First-principles data

Crystal	System	Functional	Remark	Result
polar o-phase (Pca21) ZrO2 (001) layer between two grounded Ni-terminated NiSi2 (001) contacts	8 cation planes thick, fluorite-type NiSi2 strained to fit the film, abrupt single-domain model, polarization counted from cubic fluorite, planes counted from the interface that the polarization points away from	r²SCAN+rVV10	not checked against measurements; the electrode is strained by up to 5.8%	mean cation Bader charge in cation plane 7 2.68 e; mean cation Bader charge in cation plane 8 2.46 e
MFM capacitor at V = 0 (film: Pca21 Hf0.5Zr0.5O2 (001), both electrodes: TaC (111) with Ta termination)	8 cation planes thick, ordered alloy, rock-salt TaC strained to fit the film, abrupt single-domain model, polarization counted from cubic fluorite, planes counted from the interface that the polarization points away from	r²SCAN+rVV10	not checked against measurements	mean cation Bader charge in cation plane 7 2.66 e; mean cation Bader charge in cation plane 8 2.18 e
wurtzite GaN(0001) capacitor with short-circuited Ir(111) electrodes	single-domain slab with 8 cation planes, fcc iridium strained to fit it, atomically abrupt interfaces, plane 1 at the tail end of the polarization vector	r²SCAN+rVV10	not checked against measurements	mean cation Bader charge in cation plane 7 1.61 e; mean cation Bader charge in cation plane 8 1.40 e
MFM capacitor at V = 0 (film: Pca21 Hf0.5Zr0.5O2 (001), both electrodes: RuO2 (100) with O termination)	8 cation planes thick, ordered alloy, rutile RuO2 strained to fit the film, abrupt single-domain model, polarization counted from cubic fluorite, polarized from bottom to top, with one O moved from the film's outermost layer into the electrode at the top interface, one per 79 Å², neutral cell, planes counted from the interface that the polarization points away from	r²SCAN+rVV10	not checked against measurements; the moved atom left the layer that it was put in; the defect is spread over several sites; the film became distorted at an interface	mean cation Bader charge in cation plane 7 2.66 e; mean cation Bader charge in cation plane 8 2.61 e
PbTiO3(001) thin-film capacitor (polar tetragonal P4mm phase) with Ir-terminated IrAl(001) electrodes at zero bias (short circuit)	16 cation planes thick, ending in TiO2 below and PbO above, CsCl-type IrAl strained to fit the film, abrupt single-domain model, polarized toward the top interface, planes counted from the interface that the polarization points away from	r²SCAN+rVV10	not checked against measurements; the electrode is strained by up to 8.3%	mean cation Bader charge in cation plane 7 2.28 e; mean cation Bader charge in cation plane 8 1.43 e; mean cation Bader charge in cation plane 9 2.28 e; mean cation Bader charge in cation plane 10 1.43 e; mean cation Bader charge in cation plane 11 2.29 e; mean cation Bader charge in cation plane 12 1.43 e
a shorted capacitor of wurtzite ZnO (0001) between Rh(111) electrodes	8 cation planes thick, fcc Rh strained to fit the film, abrupt single-domain model, planes counted from the interface that the polarization points away from	r²SCAN+rVV10	not checked against measurements	mean cation Bader charge in cation plane 7 1.26 e; mean cation Bader charge in cation plane 8 1.07 e
a shorted capacitor of tetragonal (P4mm) PbTiO3 (001) between RuO2-ended SrRuO3(001) electrodes	17 cation planes thick, ending in PbO, cubic perovskite SrRuO3 strained to fit the film, abrupt single-domain model, with Sr in place of all the outermost cations at its top interface, polarized toward the top interface, planes counted from the interface that the polarization points away from	r²SCAN+rVV10	not checked against measurements	mean cation Bader charge in cation plane 7 1.44 e; mean cation Bader charge in cation plane 8 2.32 e; mean cation Bader charge in cation plane 9 1.44 e; mean cation Bader charge in cation plane 10 2.32 e; mean cation Bader charge in cation plane 11 1.44 e; mean cation Bader charge in cation plane 12 2.32 e
MFM capacitor at V = 0 (film: Pca21 Hf0.5Zr0.5O2 (001), both electrodes: TiN (111) with Ti termination)	8 cation planes thick, ordered alloy, rock-salt TiN strained to fit the film, abrupt single-domain model, polarization counted from cubic fluorite, with 1 O removed for each outermost cation at its top interface, polarized away from the top interface, planes counted from the interface that the polarization points away from	r²SCAN+rVV10	not checked against measurements; the film became distorted at an interface	mean cation Bader charge in cation plane 7 2.54 e; mean cation Bader charge in cation plane 8 1.97 e
zero-bias MIM junction of FE Hf0.5Zr0.5O2(001) (Pca2_1) with W(110) on both sides	8 cation planes thick, ordered alloy, bcc W strained to fit the film, abrupt single-domain model, polarization counted from cubic fluorite, with 1/6 O added for each outermost cation at its top interface, polarized toward the top interface, planes counted from the interface that the polarization points away from	r²SCAN+rVV10	not checked against measurements	mean cation Bader charge in cation plane 7 2.66 e; mean cation Bader charge in cation plane 8 2.34 e
a shorted capacitor of tetragonal (P4mm) PbTiO3 (001) between Pd(001) electrodes	17 cation planes thick, ending in TiO2, fcc Pd strained to fit the film, abrupt single-domain model, planes counted from the interface that the polarization points away from	r²SCAN+rVV10	not checked against measurements	mean cation Bader charge in cation plane 7 2.30 e; mean cation Bader charge in cation plane 8 1.43 e; mean cation Bader charge in cation plane 9 2.30 e; mean cation Bader charge in cation plane 10 1.43 e; mean cation Bader charge in cation plane 11 2.30 e; mean cation Bader charge in cation plane 12 1.43 e
shorted MFM stack of CoSi2(110)/o-Hf0.5Zr0.5O2(001) (Pca21)/CoSi2(110)	8 cation planes thick, ordered alloy, fluorite-type CoSi2 strained to fit the film, abrupt single-domain model, polarization counted from cubic fluorite, planes counted from the interface that the polarization points away from	r²SCAN+rVV10	not checked against measurements	mean cation Bader charge in cation plane 7 2.66 e; mean cation Bader charge in cation plane 8 2.38 e
Pca21 HfO2(001) capacitor with LaO-terminated LaNiO3(001) electrodes under short-circuit boundary conditions	8 cation planes thick, cubic perovskite LaNiO3 strained to fit the film, abrupt single-domain model, polarization counted from cubic fluorite, planes counted from the interface that the polarization points away from	r²SCAN+rVV10	not checked against measurements; the electrode is strained by up to 6.6%; an electrode reconstructed	mean cation Bader charge in cation plane 7 2.65 e; mean cation Bader charge in cation plane 8 2.63 e
wurtzite AlN(0001) capacitor with short-circuited Ag(111) electrodes	single-domain slab with 8 cation planes, fcc silver strained to fit it, atomically abrupt interfaces, plane 1 at the tail end of the polarization vector	r²SCAN+rVV10	not checked against measurements; the electrode is strained by up to 5.3%; an electrode reconstructed	mean cation Bader charge in cation plane 7 2.40 e; mean cation Bader charge in cation plane 8 2.26 e
a shorted capacitor of wurtzite GaN (0001) between Zr-ended ZrB2(0001) electrodes	8 cation planes thick, AlB2-type ZrB2 strained to fit the film, abrupt single-domain model, planes counted from the interface that the polarization points away from	r²SCAN+rVV10	not checked against measurements	mean cation Bader charge in cation plane 7 1.26 e; mean cation Bader charge in cation plane 8 0.88 e
metal-ferroelectric-metal stack of (001)-oriented P4mm PbTiO3 and Pt(001) electrodes at zero bias	13 cation planes thick, ending in TiO2, fcc Pt strained to fit the film, abrupt single-domain model, planes counted from the interface that the polarization points away from	r²SCAN+rVV10	not checked against measurements	mean cation Bader charge in cation plane 7 2.30 e; mean cation Bader charge in cation plane 8 1.43 e; mean cation Bader charge in cation plane 9 2.29 e; mean cation Bader charge in cation plane 10 1.43 e; mean cation Bader charge in cation plane 11 2.29 e; mean cation Bader charge in cation plane 12 1.43 e
wurtzite GaN(0001) capacitor with short-circuited Cr(110) electrodes	8 cation planes thick, bcc Cr strained to fit the film, single domain, planes counted from the interface that the polarization points away from	r²SCAN+rVV10	not checked against measurements; an interface reacted	mean cation Bader charge in cation plane 7 1.61 e; mean cation Bader charge in cation plane 8 1.10 e
metal-ferroelectric-metal stack of (001)-oriented P4mm KNbO3 and Ag(001) electrodes at zero bias	17 cation planes thick, ending in NbO2, fcc Ag strained to fit the film, abrupt single-domain model, polarity named as it started, planes counted from the interface that the polarization points away from	r²SCAN+rVV10	not checked against measurements; the film lost most of its polarization as it relaxed	mean cation Bader charge in cation plane 7 2.82 e; mean cation Bader charge in cation plane 8 0.83 e; mean cation Bader charge in cation plane 9 2.80 e; mean cation Bader charge in cation plane 10 0.83 e; mean cation Bader charge in cation plane 11 2.80 e; mean cation Bader charge in cation plane 12 0.83 e
a shorted capacitor of wurtzite Al0.67Sc0.33N (0001) between Al(111) electrodes	8 cation planes thick, ordered alloy with zigzag chains of the rarer cation, fcc Al strained to fit the film, abrupt single-domain model, with 1/3 O added for each outermost cation at its top interface, polarized toward the top interface, planes counted from the interface that the polarization points away from	r²SCAN+rVV10	not checked against measurements; an electrode reconstructed	mean cation Bader charge in cation plane 7 2.22 e; mean cation Bader charge in cation plane 8 2.12 e
metal-ferroelectric-metal stack of (001)-oriented P4mm PbTiO3 and V(001) electrodes at zero bias	16 cation planes thick, ending in TiO2 below and PbO above, bcc V strained to fit the film, abrupt single-domain model, polarized toward the top interface, planes counted from the interface that the polarization points away from	r²SCAN+rVV10	not checked against measurements; the electrode is strained by up to 7.9%	mean cation Bader charge in cation plane 7 2.28 e; mean cation Bader charge in cation plane 8 1.42 e; mean cation Bader charge in cation plane 9 2.28 e; mean cation Bader charge in cation plane 10 1.42 e; mean cation Bader charge in cation plane 11 2.28 e; mean cation Bader charge in cation plane 12 1.42 e
zero-bias MIM junction of FE Hf0.5Zr0.5O2(001) (Pca2_1) with Mo(110) on both sides	8 cation planes thick, ordered alloy, bcc Mo strained to fit the film, abrupt single-domain model, polarization counted from cubic fluorite, polarized from bottom to top, with one O vacancy between cation planes 6 and 7 from the bottom, on a site that is threefold in the bulk, one per 79 Å², neutral cell, planes counted from the interface that the polarization points away from	r²SCAN+rVV10	not checked against measurements	mean cation Bader charge in cation plane 7 2.62 e; mean cation Bader charge in cation plane 8 2.26 e
shorted capacitor of wurtzite Al0.67Sc0.33N (0001) on Ti-ended TiN(111) and under Al(111)	8 cation planes thick, ordered alloy with zigzag chains of the rarer cation, rock-salt TiN and fcc Al strained to fit the film, abrupt single-domain model, polarized toward the top interface, planes counted from the interface that the polarization points away from	r²SCAN+rVV10	not checked against measurements; the bottom electrode is strained by up to 5.6%	mean cation Bader charge in cation plane 7 2.23 e; mean cation Bader charge in cation plane 8 2.05 e
capacitor stack at 0 V (film: wurtzite AlN (0001), both electrodes: Ru (0001))	8 cation planes thick, hcp Ru strained to fit the film, abrupt single-domain model, planes counted from the interface that the polarization points away from	r²SCAN+rVV10	not checked against measurements	mean cation Bader charge in cation plane 7 2.40 e; mean cation Bader charge in cation plane 8 2.28 e
shorted thin-film capacitor of wurtzite-structured Al0.67Sc0.33N(0001) with N-terminated HfN(111) as top and bottom electrodes	single-domain ordered alloy film of 8 cation planes, less abundant cation in zigzag chains, atomically sharp contacts to rock-salt HfN strained to the film, first plane at the interface P points away from	r²SCAN+rVV10	not checked against measurements; an electrode reconstructed	mean cation Bader charge in cation plane 7 2.23 e; mean cation Bader charge in cation plane 8 2.24 e
metal–ferroelectric–metal stack (P4mm BaTiO3 (001) film, TiN (001) electrodes, short-circuited)	16 cation planes thick, ending in TiO2 below and BaO above, rock-salt TiN strained to fit the film, abrupt single-domain model, polarized toward the top interface, planes counted from the interface that the polarization points away from	r²SCAN+rVV10	not checked against measurements; the electrode is strained by up to 6.1%	mean cation Bader charge in cation plane 7 2.29 e; mean cation Bader charge in cation plane 8 1.56 e; mean cation Bader charge in cation plane 9 2.29 e; mean cation Bader charge in cation plane 10 1.56 e; mean cation Bader charge in cation plane 11 2.29 e; mean cation Bader charge in cation plane 12 1.56 e
a shorted capacitor of polar (Pca21) HfO2 (001) between B-ended ZrB2(0001) electrodes	8 cation planes thick, AlB2-type ZrB2 strained to fit the film, abrupt single-domain model, polarization counted from cubic fluorite, planes counted from the interface that the polarization points away from	r²SCAN+rVV10	not checked against measurements	mean cation Bader charge in cation plane 7 2.66 e; mean cation Bader charge in cation plane 8 2.47 e
shorted thin-film capacitor of wurtzite-structured AlN(0001) with N-terminated VN(111) as top and bottom electrodes	NaCl-type VN strained onto a film of 8 cation planes, sharp-interface monodomain model, first plane at the tail of the polarization vector	r²SCAN+rVV10	not checked against measurements; the electrode is strained by up to 5.6%; an electrode reconstructed	mean cation Bader charge in cation plane 7 2.40 e; mean cation Bader charge in cation plane 8 2.41 e
zero-bias MIM junction of FE Hf0.5Zr0.5O2(001) (Pca2_1) with Cu(111) on both sides	ordered alloy, 8 cation layers thick, Cu (fcc) strained to the film's in-plane lattice, single-domain state, abrupt interfaces, polarization zero at cubic fluorite, layer 1 on the negative bound-charge side	r²SCAN+rVV10	not checked against measurements	mean cation Bader charge in cation plane 7 2.67 e; mean cation Bader charge in cation plane 8 2.48 e
BaTiO3(001) thin-film capacitor (polar tetragonal P4mm phase) with Rh-terminated RhAl(001) electrodes at zero bias (short circuit)	film: 17 cation layers, termination: BaO, electrodes: RhAl (CsCl prototype) strained to the film, model: abrupt single-domain, layer order: interface to interface in the direction of P	r²SCAN+rVV10	not checked against measurements; the electrode is strained by up to 5.7%	mean cation Bader charge in cation plane 7 1.56 e; mean cation Bader charge in cation plane 8 2.29 e; mean cation Bader charge in cation plane 9 1.56 e; mean cation Bader charge in cation plane 10 2.29 e; mean cation Bader charge in cation plane 11 1.56 e; mean cation Bader charge in cation plane 12 2.29 e
MFM capacitor at V = 0 (film: Pca21 HfO2 (001), both electrodes: ZrN (111) with Zr termination)	monodomain film 8 cation layers thick, rock-salt ZrN strained into registry with it, atomically sharp interfaces, cubic fluorite taken as zero polarization, layer count starting next to the electrode that P points away from	r²SCAN+rVV10	not checked against measurements; the electrode is strained by up to 6.9%	mean cation Bader charge in cation plane 7 2.62 e; mean cation Bader charge in cation plane 8 1.69 e
shorted thin-film capacitor of wurtzite-structured Al0.67Sc0.33N(0001) with Nb-terminated NbN(111) as top and bottom electrodes	single-domain ordered alloy film of 8 cation planes, less abundant cation in zigzag chains, atomically sharp contacts to rock-salt NbN strained to the film, first plane at the interface P points away from	r²SCAN+rVV10	not checked against measurements; the electrode is strained by up to 5.0%	mean cation Bader charge in cation plane 7 2.22 e; mean cation Bader charge in cation plane 8 1.67 e
(001)-oriented SrRuO3/P4mm-BaTiO3/SrRuO3 heterostructure with SrO-terminated electrodes under short-circuit boundary conditions	25 cation planes thick, ending in TiO2, cubic perovskite SrRuO3 strained to fit the film, abrupt single-domain model, planes counted from the interface that the polarization points away from	r²SCAN+rVV10	not checked against measurements	mean cation Bader charge in cation plane 7 2.30 e; mean cation Bader charge in cation plane 8 1.56 e; mean cation Bader charge in cation plane 9 2.30 e; mean cation Bader charge in cation plane 10 1.56 e; mean cation Bader charge in cation plane 11 2.30 e; mean cation Bader charge in cation plane 12 1.56 e
metal-ferroelectric-metal stack of (001)-oriented P4mm PbZr0.5Ti0.5O3 and Pt(001) electrodes at zero bias	17 cation planes thick, ending in (Zr,Ti)O2, ordered alloy, fcc Pt strained to fit the film, abrupt single-domain model, planes counted from the interface that the polarization points away from	r²SCAN+rVV10	not checked against measurements	mean cation Bader charge in cation plane 7 2.46 e; mean cation Bader charge in cation plane 8 1.40 e; mean cation Bader charge in cation plane 9 2.46 e; mean cation Bader charge in cation plane 10 1.40 e; mean cation Bader charge in cation plane 11 2.46 e; mean cation Bader charge in cation plane 12 1.40 e